Computed values

DFT-PBEsol gives perovskite (CaTiO3)_8 containing 2 Ca-site Bi and 2 Ti-site Sc (one SQS supercell relaxed to zero stress, P1 symmetry, a_pc ≤ b_pc ≤ c_pc, monodomain, fixed-strain response at T = 0 K) (remark: the same calculation in r2SCAN+rVV10 missed its lab check; the perovskite cell's tilts and polarity may come from its cation order; seems to include a switch that may be irreversible; the cell is polar, so this may be a frozen ferroelectric's response; r2SCAN+rVV10 overestimates undoped CaTiO3's permittivity) a permittivity between fields of ±1 MV/cm (along b) of 150, a polarization induced by 1 MV/cm (along b, in the stiffer sense) of 6.80 μC/cm², an energy density stored at 1 MV/cm (along b, in the stiffer sense) of 3.24 J/cm³, a polarization induced by 1 MV/cm (along b, in the softer sense) of 19.63 μC/cm² and an energy density stored at 1 MV/cm (along b, in the softer sense) of 8.94 J/cm³.

DFT-PBEsol predicts that Ruddlesden-Popper Ca4Ti3O10 ((001) film at +2% biaxial strain, space group Pc, the ideal Ruddlesden-Popper cell's axes a ≤ b, single domain at 0 K and fixed strain) (remark: the same calculation in r2SCAN+rVV10 missed its lab check; the Ruddlesden-Popper cell can't hold tilts that may lower it; the cell is polar, so this may be a frozen ferroelectric's response) has a permittivity between fields of ±1 MV/cm (normal to the film) of 30.9, a polarization induced by 1 MV/cm (normal to the film, in the stiffer sense) of 2.62 μC/cm² and an energy density stored at 1 MV/cm (normal to the film, in the stiffer sense) of 1.31 J/cm³.

DFT (LDA) predicts that perovskite SrZrO3 with 1 W for Zr and 1 Sr vacancy in 8 formula units (lowest arrangement found, stress-free, space group P1, pseudocubic axes a ≤ b ≤ c, single domain at 0 K and fixed strain) (remark: not checked against measurements; the cell is polar, so this may be a frozen ferroelectric's response) has a permittivity between fields of ±1 MV/cm (along a) of 44.5, a polarization induced by 1 MV/cm (along a, in the stiffer sense) of 3.66 μC/cm², an energy density stored at 1 MV/cm (along a, in the stiffer sense) of 1.80 J/cm³, a polarization induced by 1 MV/cm (along a, in the softer sense) of 4.04 μC/cm² and an energy density stored at 1 MV/cm (along a, in the softer sense) of 2.07 J/cm³.

DFT (LDA) predicts that Nd/Ta co-substituted anatase TiO2 with 1 Nd and 1 Ta on the Ti sublattice per 16 f.u. (lowest-energy configuration located, no residual stress, space group Pm, ideal anatase a ≤ b, single domain, 0 K, constant-strain (clamped) conditions) (remark: the same calculation in r2SCAN+rVV10 missed its lab check; functionals disagree on whether it's polar; the cell is polar, so this may be a frozen ferroelectric's response) has a permittivity between fields of ±1 MV/cm (along b) of 66.0, a polarization induced by 1 MV/cm (along b) of 5.75 μC/cm² and an energy density stored at 1 MV/cm (along b) of 2.36 J/cm³.

r2SCAN+rVV10 with PBEsol's Born charges and ε∞ gives Sr4Ti3O10 in the Ruddlesden-Popper structure with 2 substitutional Hf on the Ti sublattice per 2-formula-unit cell (most stable ordering found, relaxed to zero stress, space group P21/c, a ≤ b in the undistorted Ruddlesden-Popper cell, single domain at 0 K, clamped lattice) (remark: this method missed its lab check; the Ruddlesden-Popper cell can't hold tilts that may lower it; its symmetry isn't settled) a permittivity between fields of ±1 MV/cm (along b) of 137, a polarization induced by 1 MV/cm (along b) of 12.05 μC/cm² and an energy density stored at 1 MV/cm (along b) of 3.81 J/cm³.

DFT-PBEsol predicts that the perovskite polymorph of NaTaO3 ((110) thin film at a biaxial misfit strain of -2%, Pnma symmetry, a ≤ b in pseudocubic notation, single-domain state at 0 K, mechanically clamped) (remark: the same calculation in r2SCAN+rVV10 missed its lab check; the soft mode is very sensitive to the pseudopotentials) has a permittivity between fields of ±1 MV/cm (normal to the film) of 168, a polarization induced by 1 MV/cm (normal to the film) of 14.80 μC/cm² and an energy density stored at 1 MV/cm (normal to the film) of 6.45 J/cm³.

DFT (LDA) predicts that (Sc, Nb) co-doped BaZrO3 perovskite (1 Sc and 1 Nb on Zr sites per 8 f.u.) (lowest-energy configuration located, stress-free, space-group symmetry C2/m, a_pc ≤ b_pc ≤ c_pc, clamped single domain at 0 K) (remark: not checked against measurements) has a permittivity between fields of ±1 MV/cm (along c) of 58.2, a polarization induced by 1 MV/cm (along c) of 5.07 μC/cm² and an energy density stored at 1 MV/cm (along c) of 2.52 J/cm³.

DFT (LDA) gives perovskite (SrTiO3)_8 containing 1 Sr-site Bi and 1 Ti-site Sc (one quasi-random cell, stress-free, space group R3, pseudocubic axes a ≤ b ≤ c, single domain at 0 K and fixed strain) (remark: the same calculation in r2SCAN+rVV10 missed its lab check; the cell is polar, so this may be a frozen ferroelectric's response; omits the quantum motion that keeps real SrTiO3 non-polar) a permittivity between fields of ±1 MV/cm (along c) of 78.1, a polarization induced by 1 MV/cm (along c, in the stiffer sense) of 5.29 μC/cm², an energy density stored at 1 MV/cm (along c, in the stiffer sense) of 2.52 J/cm³, a polarization induced by 1 MV/cm (along c, in the softer sense) of 8.36 μC/cm² and an energy density stored at 1 MV/cm (along c, in the softer sense) of 4.68 J/cm³.

r2SCAN+rVV10 with PBEsol's Born charges and ε∞ gives perovskite SrHfO3 with 1 Cd for Sr in 8 formula units (stress-free, space group P-4m2, pseudocubic axes a ≤ b ≤ c, single domain at 0 K and fixed strain) (remark: not checked against measurements) a permittivity between fields of ±1 MV/cm (along c) of 35.5, a polarization induced by 1 MV/cm (along c) of 3.06 μC/cm² and an energy density stored at 1 MV/cm (along c) of 1.54 J/cm³.